bare (0001) face of alpha-phase Al2O3, reaction Al(OCH3)* + CH3OH(g) → Al(OCH3)2* + H* (on O) at a top Al atom (originally bonded to 3 O), 1.37 nm² cell by ωB97M-V//r2SCAN+rVV10 (remark: not checked against measurements) → reaction energy of the ligand's uptake -2.47 eV